Simulation summary

compound	symmetry	case	lab value	theory	remark	result
Cu$_{6}$NbTi	P4/mmm	-	-	DFT-PBEsol	-	density of states within about 0.2 eV of the Fermi level 0.537 states/eV per atom; shear modulus (Hill average) 51.50 GPa; Young's modulus (Hill average) 140.5 GPa; elastic constant C11 278.7 GPa; elastic constant C12 75.68 GPa; elastic constant C13 161.3 GPa
Al$_{2}$B$_{2}$N$_{5}$Y	Imm2	-	-	DFT-HSE06	-	volume 9.4 Å³/atom
NSi$_{3}$	P6$_{3}$22	-	-	DFT-r2SCAN	-	formation energy 0.90 eV/atom
VPt	P4/mmm	-2% biaxial strain in the (001) plane	-	PET-OMat-S (machine-learned potential)	-	energy relative to the unstrained cell 16.63 meV/atom; mean in-plane stress, positive in tension -9.715 GPa
AuPt$_{2}$Zn$_{3}$	P4/mmm	at 3 GPa	-	vdW-DF-C09	-	volume 14.3 Å³/atom
CaO$_{2}$Sr	I4$_{1}$/amd	uniaxial [110] strain of -3%	-	r2SCAN+D3(BJ)-ATM	without LO-TO splitting	highest zone-center phonon frequency 373 cm-1
BNbO$_{4}$	F$\bar{4}$3m	-	-	BLYP	without LO-TO splitting	highest zone-center phonon frequency 1080 cm-1
O$_{2}$Te	C2	ε$_{biax}$ = +3% in the (100) plane, all other strains zero	-	DFT-r2SCAN	-	energy relative to the unstrained cell 6.945 meV/atom; mean in-plane stress, positive in tension 2.145 GPa
HgZn3S2Se2	Pm	+1% uniaxial strain along [100]	-	MACE-MPA-0 (machine-learned potential)	without LO-TO splitting	highest zone-center phonon frequency 289 cm-1
cubic H$_{2}$La	-	biaxial ε$_{∥}$ = +2%, (110) plane	unstrained H2La (fcc, Fm-3m): density 5.14 g/cm³	DFT-r2SCAN	-	density 4.998 g/cm³; mean distance to the nearest neighbour 2.467 Å; shortest distance from La to its first shell of neighbours 2.467 Å; longest distance from La to its first shell of neighbours 2.489 Å; strain normal to the (110) plane -1.063 %
AgAuBaBi$_{2}$Ca	C2/m	-	-	HSE12s	doubtful: it includes the strain energy of another functional's geometry	energy of mixing from BaCaAu2Bi2 and BaCaAg2Bi2 in the P-3m1 structure 5.887 meV/atom
BiS$_{3}$Si	P$\bar{3}$1m	-	-	PET-OMAD-S+D3(BJ) (machine-learned potential)	-	elastic constant C44 9.49 GPa; Poisson's ratio (Hill average) 0.310
Ag$_{4}$S$_{7}$Te	P1	-	-	DFT-HSE06	-	theoretical smallest direct gap 2.374 eV
NiPdAgIn	Pmmm	-	-	rMS-RPBEl	-	density of states within about 0.2 eV of the Fermi level 0.287 states/eV per atom
CGa$_{2}$O	P$\bar{4}$m2	-	-	DFT-PBEsol	-	volume 12.1 Å³/atom
KS$_{3}$Tl	Cmc2$_{1}$	-	-	DFT-PBEsol	without LO-TO splitting	highest zone-center phonon frequency 442 cm-1